DFT results

- orthorhombic Mn2ZnGaGe2 (Cmcm): OFR2 (remark: doubtful: it includes the strain energy of another functional's geometry) formation energy -0.12 eV per atom
- MgTaRuIr (F-43m): LDA formation energy -0.53 eV per atom
- triclinic Al6N2P2SbAs (P1): HSE06 formation energy -0.63 eV per atom
- trigonal ZrSSe (P3m1): HSE06+D3(BJ) (remark: doubtful: it includes the strain energy of another functional's geometry) formation energy -1.68 eV per atom
- monoclinic WP2: vdW-DF (remark: doubtful: it includes the strain energy of another functional's geometry) formation energy -0.21 eV per atom
- monoclinic LaYTe2F2 (P2/m): SCAN (remark: doubtful: it includes the strain energy of another functional's geometry) formation energy -2.85 eV per atom
- triclinic Ge4As3PSe4 (P1): LDA (remark: doubtful: it includes the strain energy of another functional's geometry) formation energy -0.06 eV per atom
- rhombohedral CsAcSeTe (R3m): BEEF-vdW formation energy -1.69 eV per atom
- monoclinic SnHf2SiO8 (C2/m): MS-PBEl (remark: doubtful: it includes the strain energy of another functional's geometry) formation energy -2.69 eV per atom
- Mo5RuAgAl (Pmm2): HSE06 formation energy 0.12 eV per atom
- tetragonal ZrNbFe2 (P4/mmm): RPA@PBEsol (remark: doubtful: it includes the strain energy of another functional's geometry) formation energy -0.10 eV per atom
- monoclinic NaAuSrSe2 (P2/c): AM05 (remark: doubtful: it includes the strain energy of another functional's geometry) formation energy -1.14 eV per atom